Computed values

With HSE06+SOC, we obtain for hole transport in Ag3VSeS3 [R3m] a thermoelectric power (TEP) at 300 K with doping of 1e+18 per cubic centimetre of 545 μV/K, a thermoelectric power (TEP) at 300 K with doping of 1e+19 per cubic centimetre of 351 μV/K, a thermoelectric power (TEP) at 300 K with doping of 1e+20 per cubic centimetre of 181 μV/K and a thermoelectric power (TEP) at 300 K with doping of 1e+21 per cubic centimetre of 68 μV/K.

Calculations on LiGaCl4 [P21/c] with HSE06 yield a high-frequency dielectric constant ε_∞ of 2.62, an optical index n of 1.62, a linear birefringence of 0.052, a reflectance in the transparent region below the gap of 0.056 and an electronic polarizability α_e of 12.4 Å³ per formula unit.